Task: estimate the ωB97M-V/SMD//B3LYP-D4 result for oxidation by aqueous HO₂⁻ of the Ge–Ge bond in germanium modeled as a GeH₂(GeH₃)–GeH₃ cluster (microsolvated by 6 additional waters, 1 mol/L etchant, concerted oxidation) (remark: this method missed its lab check; probably too high, as this functional overestimates saddles with a long O-O bond).
Answer: electronic energy of the transition state relative to the separated reactants (2 Ge-O bonds form, Ge-Ge breaks and O-O breaks) 69.9 kJ/mol